We ran PBE on a neutral silicon monovacancy in β-Si₃N₄ (28 atoms/cell) and found that its theoretical largest eigenvalue gap in the neighborhood of the Fermi level is 3.407 eV and its theoretical energy gap between occupied and unoccupied states is 0.000 eV. In experiments on undoped Si3N4 (amorphous), the band gap is 5.0 eV (stoichiometric).
When trigonal Zn₂CdTe₃ [P3m1] is calculated with LDA, the theoretical largest eigenvalue gap in the neighborhood of the Fermi level is 0.581 eV and the theoretical energy gap between occupied and unoccupied states is 0.581 eV.
When a neutral germanium-on-silicon antisite (site 3 of 3) in rhombohedral ordered Si₀.₃Ge₀.₇ [R3m] (40 atoms/cell) is calculated with PBEsol, the theoretical largest eigenvalue gap in the neighborhood of the Fermi level is 0.378 eV and the theoretical energy gap between occupied and unoccupied states is 0.378 eV.
We ran r2SCAN on monoclinic Ti₂ThO₆ [C2/c] and found that its theoretical largest eigenvalue gap in the neighborhood of the Fermi level is 3.663 eV and its theoretical energy gap between occupied and unoccupied states is 3.663 eV.
When germanium on the aluminum site in trigonal AlSb [P3m1] (substitution level 1/18) is calculated with HSE06+D3(BJ) (remark: doubtful: the step to a band edge, which was taken from another method's bands, may not hold here), the theoretical largest eigenvalue gap in the neighborhood of the Fermi level is 0.323 eV and the theoretical energy gap between occupied and unoccupied states is 0.000 eV. When undoped AlSb (sphalerite, F-43m) is measured, the band gap is 1.6 eV (298 K).
When ZrTi3O8 [Cm] is calculated with AM05, the theoretical largest eigenvalue gap in the neighborhood of the Fermi level is 2.266 eV and the theoretical energy gap between occupied and unoccupied states is 2.266 eV.
When Hf substituting for Sc (site 3 of 4) in YSc4InN6 [Cm] (1 in 8) is calculated with revTPSS, the theoretical largest eigenvalue gap in the neighborhood of the Fermi level is 0.630 eV and the theoretical energy gap between occupied and unoccupied states is 0.000 eV.
We ran vdW-DF-cx on a neutral copper monovacancy in monoclinic CrCuO₂ [C2/m] (32 atoms/cell) (remark: doubtful: the moment doesn't fit the electron count, so bands are partly filled on this k-mesh) and found that its theoretical largest eigenvalue gap in the neighborhood of the Fermi level is 1.091 eV and its theoretical energy gap between occupied and unoccupied states is 0.000 eV. Experimentally, undoped CrCuO2 (R-3m) has a band gap of 3.2 eV.